Calculated properties

formula  space group  case  theory  remark  result
ordered Ge<sub>0.25</sub>Si<sub>0.75</sub>O<sub>2</sub>  #10  neutral antisite Si on the Ge sublattice, 48-atom cell  TPSS  -  calculated largest E<sub>g</sub> near the Fermi energy 4.193 eV; calculated energy gap between occupied and unoccupied states 4.193 eV
InGaAsSb(11-20) slab  #156  4.3 Å film  DFT (LDA)  -  surface formation energy 0.4 J m⁻²
InAlAsSb(11-20) slab  #160  8.6 Å film  revPBE+D3  -  ionization energy 4.7 eV
ordered Sn<sub>0.5</sub>Si<sub>0.5</sub>O<sub>2</sub>(010) slab  #65  6.5 Å film  MACE-MPA-0 (machine-learned potential)  -  surface formation energy 0.9 J m⁻²
MoSeTe  #31  2D sheet, 2 layers  DFT-r2SCAN  doubtful  work function Φ 4.4 eV
Al2B4P5N  Cm  -  DFT-HSE06  -  calculated energy band gap 1.7 eV
MnZnCl<sub>4</sub>  #12  -  vdW-DF  doubtful: it includes the strain energy of another functional's geometry  ΔE<sub>f</sub> -1.4 eV/atom
L10 NiFe  P4/mmm  (101) surface, 10.1 Å film  DFT-PBEsol  -  surface formation energy 2.6 J m⁻²
ZnCl<sub>2</sub> (zinc chloride)  #166  2D sheet, 2 layers  RPBE+D3(BJ)  -  CBM depth below vacuum 3.3 eV
Nb2SnS  Imm2  (010) surface, 7.1 Å film  DFT-PBE  -  calculated energy band gap 0.0 eV
TaW2MoN4  P3m1  -  DFT-PBE  -  average DOS within approximately ±0.4 eV of the Fermi level 0.352 states/eV per atom
AgSnTeSe(11-20) slab  #160  6.3 Å film  WC  doubtful: it includes the strain energy of another functional's geometry  surface formation energy 0.5 J m⁻²